| Formula | System | Method | Remark | F-C distance at the transition state (a bond that the reaction breaks) [Å] | Lower bound on the transition state's imaginary frequency [cm-1] |
|---|---|---|---|---|---|
| clean (010) face of beta-Ga₂O₃ | etch step CH3F(g) → CH3 (on 1 O) + F (on 2 Ga), with the surface's Ga-O parted (CH3F breaking its C-F bond), in-plane cell area of 1.37 nm² | r2SCAN+rVV10 | the surface is metastable, as it has a lower form | 2.10 | 435 |